DFT results

| compound | system | theory | remark | result |
|---|---|---|---|---|
| V_O–N pair near the Al$_{2}$O$_{3}$/Al$_{0.25}$Ga$_{0.75}$N(0001) heterointerface | 0.8 Å into the amorphous Al2O3 from interface 1, the Ga face, (0001), of Al0.25Ga0.75N against Al2O3 | DFT (r2SCAN) | one site in one model; a nearby site is lower; a lower state of another sort isn't counted; a lower structure may be missing; not checked against measurements | ΔE(passivation) with N$_{2}$ molecules as the source or sink of atoms, for ε$_{F}$ at midgap in Al$_{0.25}$Ga$_{0.75}$N (negative values exothermic) 0.19 eV; passivation energy ΔE$_{pass}$ with NH$_{3}$ as precursor and 3/2 H$_{2}$ as by-product (negative = exothermic), E$_{F}$ at midgap of Al$_{0.25}$Ga$_{0.75}$N 1.18 eV |
| V_O with added N near the a-La$_{2}$O$_{3}$/a-SiO$_{2}$ interface | 1.8 Å into the amorphous La2O3 from interface 1 | DFT (r2SCAN) | one site in one model; the defect moves or rebonds away from this site; a lower structure may be missing; not checked against measurements | energy of reaction for passivation, atoms referenced to N$_{2}$ molecules, Fermi energy at midgap of a-La$_{2}$O$_{3}$ (negative = exothermic) 1.80 eV; reaction energy of passivation by NH$_{3}$ with release of 3/2 H$_{2}$, Fermi level at midgap of amorphous La$_{2}$O$_{3}$ (negative = exothermic) 2.79 eV |